formula & space group & case & theory & result \\
\hline
Sc4IrCu3 & P4/mmm & - & MACE-MPA-0 (machine-learned potential) & G_H 47.25 GPa; Young's modulus (Voigt–Reuss–Hill average) 121.7 GPa; elastic stiffness constant C11 149.3 GPa; elastic stiffness constant C12 71.47 GPa; elastic stiffness constant C13 67.13 GPa; elastic stiffness constant C33 148.8 GPa \\
Nb6AgPd3 & Amm2, #38 & - & PET-OMat-S (machine-learned potential) & G_H 48.06 GPa; Young's modulus (Voigt–Reuss–Hill average) 131.2 GPa; Poisson's ratio (Hill) 0.364; longitudinal wave speed c_L in a polycrystal 4.890 km/s; shear sound speed (polycrystalline) 2.258 km/s; elastic Debye temperature θ_D 292.6 K \\
HfV3Pb2C2 & P3m1 & - & PET-OMAD-S (machine-learned potential) & G_H 67.71 GPa; Young's modulus (Voigt–Reuss–Hill average) 173.4 GPa; elastic stiffness constant C11 233.0 GPa; elastic stiffness constant C12 85.39 GPa; elastic stiffness constant C13 84.24 GPa; elastic stiffness constant C33 213.5 GPa \\
CaMgCoGa2 & P4/mmm & - & PET-OMat-S (machine-learned potential) & G_H 23.54 GPa; Young's modulus (Voigt–Reuss–Hill average) 62.35 GPa; elastic stiffness constant C11 170.4 GPa; elastic stiffness constant C12 18.55 GPa; elastic stiffness constant C13 5.96 GPa; elastic stiffness constant C33 135.5 GPa \\
In3N2Sb & P31m, #157 & - & PET-OMAD-S (machine-learned potential) & G_H 30.72 GPa; Young's modulus (Voigt–Reuss–Hill average) 81.75 GPa; elastic stiffness constant C11 123.3 GPa; elastic stiffness constant C12 56.39 GPa; elastic stiffness constant C13 53.61 GPa; elastic stiffness constant C33 153.8 GPa \\
YZrTaO6 & P-31c, #163 & - & r²SCAN & G_H 77.17 GPa; Young's modulus (Voigt–Reuss–Hill average) 199.5 GPa; elastic stiffness constant C11 324.1 GPa; elastic stiffness constant C12 152.7 GPa; elastic stiffness constant C13 105.4 GPa \\
GdOH & R-3m, #166 & - & PBEsol & G_H 57.50 GPa; Young's modulus (Voigt–Reuss–Hill average) 147.0 GPa; elastic stiffness constant C11 207.5 GPa; elastic stiffness constant C12 90.52 GPa; elastic stiffness constant C13 60.67 GPa; elastic stiffness constant C33 168.2 GPa \\
Ta5Rh & C2/m, #12 & - & MACE-MPA-0 (machine-learned potential) & G_H 64.18 GPa; Young's modulus (Voigt–Reuss–Hill average) 176.8 GPa; Poisson's ratio (Hill) 0.378; longitudinal wave speed c_L in a polycrystal 4.522 km/s; shear sound speed (polycrystalline) 2.005 km/s; elastic Debye temperature θ_D 259.6 K \\
Ti2TaAlIr4Pt8 & Fmm2 & - & MACE-MPA-0 (machine-learned potential) & G_H 128.8 GPa; Young's modulus (Voigt–Reuss–Hill average) 336.5 GPa; Poisson's ratio (Hill) 0.306; longitudinal wave speed c_L in a polycrystal 5.044 km/s; shear sound speed (polycrystalline) 2.668 km/s; elastic Debye temperature θ_D 359.2 K \\
Fe2Pd8Ni & C2/m, #12 & - & MACE-MPA-0 (machine-learned potential) & G_H 59.87 GPa; Young's modulus (Voigt–Reuss–Hill average) 160.0 GPa; Poisson's ratio (Hill) 0.336; longitudinal wave speed c_L in a polycrystal 4.788 km/s; shear sound speed (polycrystalline) 2.380 km/s; elastic Debye temperature θ_D 325.4 K \\
Ga6P2AsSb3 & P3m1, #156 & at the lattice parameters of Al6P2AsSb3 & PBEsol & G_H 36.00 GPa; Young's modulus (Voigt–Reuss–Hill average) 89.10 GPa; elastic stiffness constant C11 108.1 GPa; elastic stiffness constant C12 34.19 GPa; elastic stiffness constant C13 23.49 GPa; elastic stiffness constant C33 131.1 GPa \\
Sr5Pd & P4/mmm & - & SevenNet-0 (machine-learned potential) & G_H 6.68 GPa; Young's modulus (Voigt–Reuss–Hill average) 17.62 GPa; elastic stiffness constant C11 36.91 GPa; elastic stiffness constant C12 4.76 GPa; elastic stiffness constant C13 9.24 GPa; elastic stiffness constant C33 26.32 GPa \\